According to DFT (r2SCAN), an O atom (bonded to 1 In and 3 Zn; 3.35 Å from the defect) at an O vacancy (charge 0; the missing O was bonded to 2 In and 2 Zn; nearest metals In at 1.8 Å, Zn at 1.8 Å, Zn at 2.5 Å, In at 2.7 Å and Zn at 3.1 Å) in amorphous In-Zn oxide (In:Zn = 1:2) (remark: not checked against measurements; a learned potential made the glass; with the core hole its sign may differ) has an O 1s XPS binding energy shift (initial-state approximation) referenced to the mean of all O sites in the defect-free film of 0.11 eV and an O 1s binding energy shift without final-state effects, relative to the same atom in the absence of the defect of 0.05 eV.
At the DFT (r2SCAN) level, an O atom (neighbours In at 2.11 Å (which has 5 O), In at 2.17 Å (5 O), In at 2.17 Å (6 O), In at 2.18 Å (6 O)) in amorphous In-Ga-Zn oxide (In:Ga:Zn = 10:1:1) (defect-free, quenched sample 6) (remark: not checked against measurements; a learned potential made the glass) shows an O 1s XPS binding energy shift (initial-state approximation) referenced to the mean of all O sites in the defect-free film of 0.23 eV.
According to DFT (r2SCAN), an O atom (bonded to 2 Ga and 1 Zn; 3.22 Å from the defect) at an O vacancy (charge 0; the missing O was bonded to 2 Ga and 2 Zn; nearest metals Ga at 1.2 Å, Ga at 1.6 Å, Zn at 2.4 Å, Zn at 2.4 Å and Zn at 3.4 Å) in amorphous Ga-Zn oxide (Ga:Zn = 1:1) (remark: not checked against measurements; a learned potential made the glass; with the core hole its sign may differ) has an O 1s XPS binding energy shift (initial-state approximation) referenced to the mean of all O sites in the defect-free film of -0.08 eV and an O 1s binding energy shift without final-state effects, relative to the same atom in the absence of the defect of -0.20 eV.
At the DFT (r2SCAN) level, an O atom (bonded to 2 In and 2 Ga; 2.81 Å from the defect) at an O vacancy with one H 2.1 Å away (charge -1; as H on metal; the missing O was bonded to 1 In and 2 Ga; the metals nearest to the vacant site are Ga at 1.6 Å, Ga at 1.6 Å, In at 2.3 Å, Ga at 3.5 Å and Ga at 3.8 Å) in In-Ga-Zn oxide (amorphous, 2:3:1 metal atomic ratio) (remark: not checked against measurements; a learned potential made the glass; metals trap two of the electrons, and in HSE06 such forms are almost never as stable as charge +1; without the cell's charged background, about 0.2 eV higher per unit of positive charge; with the core hole its sign may differ) shows an O 1s XPS binding energy shift (initial-state approximation) referenced to the mean of all O sites in the defect-free film of -0.12 eV and an O 1s binding energy shift without final-state effects, relative to the same atom in the absence of the defect of 0.02 eV.
At the DFT (r2SCAN) level, an O atom (bonded to 2 In and 1 Zn; to 3 In and 1 Zn without the defect; 3.24 Å from the defect) at an O vacancy (charge 0; the missing O was bonded to 3 In; nearest metals In at 1.5 Å, In at 2.2 Å, In at 2.6 Å, In at 3.5 Å and Zn at 3.5 Å) in In-Ga-Zn oxide (amorphous, 5:1:6 metal atomic ratio) (remark: not checked against measurements; a learned potential made the glass; includes a lasting rearrangement of the glass; with the core hole its sign may differ) shows an O 1s XPS binding energy shift (initial-state approximation) referenced to the mean of all O sites in the defect-free film of -0.06 eV and an O 1s binding energy shift without final-state effects, relative to the same atom in the absence of the defect of -0.15 eV.
According to DFT (r2SCAN), an O atom (bonded to 4 In; 3.79 Å from the defect) at interstitial H (charge +1; as a hydroxyl; nearest metals In at 2.5 Å, In at 2.6 Å, In at 2.7 Å, In at 2.7 Å and Ga at 3.2 Å) in amorphous indium gallium oxide with an atomic In:Ga ratio of 2:1 (remark: not checked against measurements; a learned potential made the glass; without the cell's charged background, about 0.2 eV higher per unit of positive charge; with the core hole its sign may differ) has an O 1s XPS binding energy shift (initial-state approximation) referenced to the mean of all O sites in the defect-free film of -0.23 eV and an O 1s binding energy shift without final-state effects, relative to the same atom in the absence of the defect of 0.01 eV.
According to DFT (r2SCAN), an O atom (bonded to 1 Ga and 2 Zn; 2.92 Å from the defect) at an O vacancy holding one H (charge +1; as H on metal; the missing O was bonded to 1 Ga and 2 Zn; nearest metals Ga at 1.8 Å, Zn at 1.9 Å, Zn at 2.6 Å, Zn at 3.4 Å and Ga at 3.4 Å) in amorphous gallium zinc oxide with an atomic Ga:Zn ratio of 1:2 (remark: not checked against measurements; a learned potential made the glass; without the cell's charged background, about 0.2 eV higher per unit of positive charge; with the core hole its sign may differ) has an O 1s XPS binding energy shift (initial-state approximation) referenced to the mean of all O sites in the defect-free film of 0.13 eV and an O 1s binding energy shift without final-state effects, relative to the same atom in the absence of the defect of 0.27 eV.
According to DFT (r2SCAN), an O atom (bonded to 2 In and 1 Ga; to 1 In, 2 Ga and 1 Zn without the defect; 1.82 Å from the defect) at an O vacancy holding one H (charge -1; as H on metal; the missing O was bonded to 1 In, 2 Ga and 1 Zn; nearest metals Ga at 1.7 Å, Zn at 2.1 Å, In at 2.3 Å, Ga at 2.6 Å and Ga at 3.4 Å) in amorphous In-Ga-Zn oxide (In:Ga:Zn = 1:4:1) (remark: not checked against measurements; a learned potential made the glass; metals trap two of the electrons, and in HSE06 such forms are almost never as stable as charge +1; includes a lasting rearrangement of the glass; without the cell's charged background, about 0.2 eV higher per unit of positive charge; with the core hole its sign may differ) has an O 1s XPS binding energy shift (initial-state approximation) referenced to the mean of all O sites in the defect-free film of 0.13 eV and an O 1s binding energy shift without final-state effects, relative to the same atom in the absence of the defect of 0.07 eV.
According to DFT (r2SCAN), an O atom (bonded to 1 In and 2 Ga; 3.06 Å from the defect) at an O vacancy (charge +2; the missing O was bonded to 1 In and 2 Ga; nearest metals Ga at 2.2 Å, In at 2.3 Å, Ga at 2.7 Å, Ga at 2.9 Å and Ga at 3.3 Å) in amorphous indium gallium oxide with an atomic In:Ga ratio of 1:5 (remark: not checked against measurements; a learned potential made the glass; without the cell's charged background, about 0.2 eV higher per unit of positive charge; with the core hole its sign may differ) has an O 1s XPS binding energy shift (initial-state approximation) referenced to the mean of all O sites in the defect-free film of 0.79 eV and an O 1s binding energy shift without final-state effects, relative to the same atom in the absence of the defect of 0.43 eV.
According to DFT (r2SCAN), an O atom (bonded to 2 In and 1 Ga; to 3 In and 1 Ga without the defect; 2.91 Å from the defect) at an O vacancy holding one H (charge -1; as H on metal; the missing O was bonded to 2 In and 1 Ga; nearest metals Ga at 1.9 Å, In at 2.3 Å, In at 2.5 Å, In at 3.6 Å and Ga at 3.7 Å) in amorphous indium gallium oxide with an atomic In:Ga ratio of 1:1 (remark: not checked against measurements; a learned potential made the glass; it may ionize in a larger cell; metals trap two of the electrons, and in HSE06 such forms are almost never as stable as charge +1; without the cell's charged background, about 0.2 eV higher per unit of positive charge; with the core hole its sign may differ) has an O 1s XPS binding energy shift (initial-state approximation) referenced to the mean of all O sites in the defect-free film of 0.27 eV and an O 1s binding energy shift without final-state effects, relative to the same atom in the absence of the defect of -0.30 eV.
At the DFT (r2SCAN) level, an O atom (bonded to 2 Ga and 1 Zn; 3.59 Å from the defect) at an O vacancy with one H 2.5 Å away (charge -1; as H on metal; the missing O was bonded to 1 In and 2 Zn; the metals nearest to the vacant site are Zn at 1.2 Å, In at 1.9 Å, Zn at 2.8 Å, Ga at 3.1 Å and Ga at 3.4 Å) in a-InGaZnO$_4$ (low density, 5.24 g/cc) (remark: not checked against measurements; a learned potential made the glass; metals trap two of the electrons, and in HSE06 such forms are almost never as stable as charge +1; without the cell's charged background, about 0.2 eV higher per unit of positive charge; with the core hole its sign may differ) shows an O 1s XPS binding energy shift (initial-state approximation) referenced to the mean of all O sites in the defect-free film of 0.97 eV and an O 1s binding energy shift without final-state effects, relative to the same atom in the absence of the defect of 0.52 eV.
At the DFT (r2SCAN) level, an O atom (bonded to 1 In, 1 Ga and 1 Zn; 2.58 Å from the defect) at an O vacancy holding one H (charge -1; as H on metal; the missing O was bonded to 1 In and 3 Zn; nearest metals Zn at 1.7 Å, Zn at 1.9 Å, In at 2.0 Å, Zn at 2.1 Å and Zn at 3.3 Å) in In-Ga-Zn oxide (amorphous, 3:1:2 metal atomic ratio) (remark: not checked against measurements; a learned potential made the glass; it may ionize in a larger cell; metals trap two of the electrons, and in HSE06 such forms are almost never as stable as charge +1; without the cell's charged background, about 0.2 eV higher per unit of positive charge; with the core hole its sign may differ) shows an O 1s XPS binding energy shift (initial-state approximation) referenced to the mean of all O sites in the defect-free film of -0.53 eV and an O 1s binding energy shift without final-state effects, relative to the same atom in the absence of the defect of -0.05 eV.
At the DFT (r2SCAN) level, an O atom (neighbours In at 2.07 Å (which has 5 O), In at 2.07 Å (6 O), In at 2.26 Å (6 O), In at 2.48 Å (6 O); 2.74 Å from the defect) at an O vacancy (charge +2; the missing O was bonded to 1 In and 2 Zn; nearest metals In at 2.2 Å, Zn at 2.3 Å, Zn at 2.5 Å, In at 3.2 Å and In at 3.7 Å) in amorphous In-Zn oxide (In:Zn = 5:1) (remark: not checked against measurements; a learned potential made the glass; without the cell's charged background, about 0.2 eV higher per unit of positive charge; with the core hole its sign may differ) shows an O 1s XPS binding energy shift (initial-state approximation) referenced to the mean of all O sites in the defect-free film of 0.33 eV and an O 1s binding energy shift without final-state effects, relative to the same atom in the absence of the defect of 0.47 eV.
According to DFT (r2SCAN), an O atom (bonded to 2 In and 2 Zn; 3.04 Å from the defect) at an O vacancy (charge +2; the missing O was bonded to 2 In and 1 Zn; nearest metals In at 2.3 Å, In at 2.5 Å, Zn at 2.8 Å, Ga at 2.9 Å and Ga at 3.0 Å) in amorphous In-Ga-Zn oxide (In:Ga:Zn = 2:1:3) (remark: not checked against measurements; a learned potential made the glass; without the cell's charged background, about 0.2 eV higher per unit of positive charge; with the core hole its sign may differ) has an O 1s XPS binding energy shift (initial-state approximation) referenced to the mean of all O sites in the defect-free film of 0.12 eV and an O 1s binding energy shift without final-state effects, relative to the same atom in the absence of the defect of 0.21 eV.
At the DFT (r2SCAN) level, an O atom (bonded to 2 In and 1 Ga; 3.10 Å from the defect) at an O vacancy with one H 3.4 Å away (charge +1; as H on metal; the missing O was bonded to 1 In and 3 Ga; the metals nearest to the vacant site are Ga at 1.8 Å, Ga at 2.0 Å, Ga at 2.2 Å, In at 2.7 Å and Ga at 3.3 Å) in amorphous In-Ga oxide (In:Ga = 1:2) (remark: not checked against measurements; a learned potential made the glass; without the cell's charged background, about 0.2 eV higher per unit of positive charge; with the core hole its sign may differ) shows an O 1s XPS binding energy shift (initial-state approximation) referenced to the mean of all O sites in the defect-free film of -0.02 eV and an O 1s binding energy shift without final-state effects, relative to the same atom in the absence of the defect of -0.01 eV.
At the DFT (r2SCAN) level, an O atom (bonded to 3 Ga; 2.76 Å from the defect) at an O vacancy holding one H (charge -1; as H on metal; the missing O was bonded to 3 Ga and 1 Zn; nearest metals Ga at 1.6 Å, Ga at 1.7 Å, Ga at 2.3 Å, Zn at 2.6 Å and Ga at 3.4 Å) in amorphous gallium zinc oxide with an atomic Ga:Zn ratio of 5:1 (remark: not checked against measurements; a learned potential made the glass; metals trap two of the electrons; without the cell's charged background, about 0.2 eV higher per unit of positive charge; with the core hole its sign may differ) shows an O 1s XPS binding energy shift (initial-state approximation) referenced to the mean of all O sites in the defect-free film of 0.01 eV and an O 1s binding energy shift without final-state effects, relative to the same atom in the absence of the defect of 0.22 eV.
At the DFT (r2SCAN) level, an O atom (bonded to 2 In and 2 Zn; to 2 In and 1 Zn without the defect; 2.41 Å from the defect) at interstitial H (charge -1; as H on metal; nearest metals Ga at 1.7 Å, Zn at 2.2 Å, In at 2.2 Å, Zn at 2.8 Å and In at 3.1 Å) in amorphous In-Ga-Zn oxide (In:Ga:Zn = 1:1:2) (remark: not checked against measurements; a learned potential made the glass; usually not the lowest form at this charge; without the cell's charged background, about 0.2 eV higher per unit of positive charge; with the core hole its sign may differ) shows an O 1s XPS binding energy shift (initial-state approximation) referenced to the mean of all O sites in the defect-free film of 0.09 eV and an O 1s binding energy shift without final-state effects, relative to the same atom in the absence of the defect of 0.22 eV.
At the DFT (r2SCAN) level, an O atom (bonded to 4 In; 3.84 Å from the defect) at interstitial H (charge -1; as a hydroxyl; nearest metals In at 2.4 Å, In at 2.7 Å, In at 2.7 Å, In at 3.3 Å and In at 3.4 Å) in amorphous indium zinc oxide with an atomic In:Zn ratio of 2:1 (remark: not checked against measurements; a learned potential made the glass; it may ionize in a larger cell; metals trap two of the electrons, and in HSE06 such forms are almost never as stable as charge +1; without the cell's charged background, about 0.2 eV higher per unit of positive charge; with the core hole its sign may differ) shows an O 1s XPS binding energy shift (initial-state approximation) referenced to the mean of all O sites in the defect-free film of 0.32 eV and an O 1s binding energy shift without final-state effects, relative to the same atom in the absence of the defect of 0.02 eV.
At the DFT (r2SCAN) level, an O atom (bonded to 2 In and 2 Zn; 3.07 Å from the defect) at interstitial H (charge +1; as a hydroxyl; nearest metals In at 2.5 Å, In at 2.6 Å, Zn at 2.6 Å, In at 2.7 Å and Zn at 2.7 Å) in In-Ga-Zn oxide (amorphous, 5:1:3 metal atomic ratio) (remark: not checked against measurements; a learned potential made the glass; without the cell's charged background, about 0.2 eV higher per unit of positive charge; with the core hole its sign may differ) shows an O 1s XPS binding energy shift (initial-state approximation) referenced to the mean of all O sites in the defect-free film of 0.21 eV and an O 1s binding energy shift without final-state effects, relative to the same atom in the absence of the defect of -0.21 eV.
According to DFT (r2SCAN), an O atom (bonded to 4 In; 2.88 Å from the defect) at an O vacancy (charge +2; the missing O was bonded to 4 In; nearest metals In at 2.0 Å, In at 2.6 Å, In at 2.6 Å, In at 2.7 Å and In at 3.6 Å) in In-Ga-Zn oxide (amorphous, 4:1:1 metal atomic ratio) (remark: not checked against measurements; a learned potential made the glass; includes a lasting rearrangement of the glass; without the cell's charged background, about 0.2 eV higher per unit of positive charge; with the core hole its sign may differ) has an O 1s XPS binding energy shift (initial-state approximation) referenced to the mean of all O sites in the defect-free film of 0.48 eV and an O 1s binding energy shift without final-state effects, relative to the same atom in the absence of the defect of 0.27 eV.
At the DFT (r2SCAN) level, an O atom (bonded to 2 Ga and 1 Zn; 2.91 Å from the defect) at an O vacancy holding one H (charge -1; as H on metal; the missing O was bonded to 2 Ga and 1 Zn; nearest metals Ga at 1.8 Å, Ga at 1.9 Å, Ga at 3.1 Å, Ga at 3.1 Å and Zn at 3.3 Å) in amorphous gallium zinc oxide with an atomic Ga:Zn ratio of 2:1 (remark: not checked against measurements; a learned potential made the glass; metals trap two of the electrons; without the cell's charged background, about 0.2 eV higher per unit of positive charge; with the core hole its sign may differ) shows an O 1s XPS binding energy shift (initial-state approximation) referenced to the mean of all O sites in the defect-free film of -0.11 eV and an O 1s binding energy shift without final-state effects, relative to the same atom in the absence of the defect of 0.27 eV.
According to DFT (r2SCAN), an O atom (bonded to 3 In and 1 Ga; 3.12 Å from the defect) at two interstitial H from a split H2 (charge 0; as one H on metal and a hydroxyl; the metals nearest to either H are In at 1.7 Å, Zn at 2.5 Å, Ga at 2.6 Å, In at 2.6 Å and Ga at 3.0 Å) in In-Ga-Zn oxide (amorphous, 2:1:1 metal atomic ratio) (remark: not checked against measurements; a learned potential made the glass; the structure isn't a minimum in HSE06; with the core hole its sign may differ) has an O 1s XPS binding energy shift (initial-state approximation) referenced to the mean of all O sites in the defect-free film of 0.23 eV and an O 1s binding energy shift without final-state effects, relative to the same atom in the absence of the defect of -0.05 eV.
At the DFT (r2SCAN) level, an O atom (bonded to 3 Ga; 3.14 Å from the defect) at interstitial H (charge +1; as a hydroxyl; nearest metals Ga at 2.4 Å, Ga at 2.5 Å, Ga at 3.0 Å, Ga at 3.1 Å and Ga at 3.2 Å) in Ga$_2$O$_3$ in the amorphous phase (remark: not checked against measurements; a learned potential made the glass; without the cell's charged background, about 0.2 eV higher per unit of positive charge; with the core hole its sign may differ) shows an O 1s XPS binding energy shift (initial-state approximation) referenced to the mean of all O sites in the defect-free film of 0.90 eV and an O 1s binding energy shift without final-state effects, relative to the same atom in the absence of the defect of 0.29 eV.
At the DFT (r2SCAN) level, an O atom (bonded to 1 In, 1 Ga and 1 Zn; 2.74 Å from the defect) at an O vacancy holding two H (charge +2; as one H on metal and a hydroxyl; the missing O was bonded to 1 Ga and 3 Zn; nearest metals Ga at 1.6 Å, Zn at 2.1 Å, Zn at 2.1 Å, Zn at 2.6 Å and In at 3.4 Å) in In-Ga-Zn oxide (amorphous, 1:3:6 metal atomic ratio) (remark: not checked against measurements; a learned potential made the glass; without the cell's charged background, about 0.2 eV higher per unit of positive charge; with the core hole its sign may differ) shows an O 1s XPS binding energy shift (initial-state approximation) referenced to the mean of all O sites in the defect-free film of -0.20 eV and an O 1s binding energy shift without final-state effects, relative to the same atom in the absence of the defect of -0.15 eV.